Simulation summary

SiMe3Cl adsorbed on α-cristobalite SiO2(101) with 4.9 single silanols per nm², 0.61 intact molecules per nm² | RPA@PBEsol//r2SCAN+rVV10 (remark: not checked against measurements) | adsorption energy (negative if bound): -0.45 eV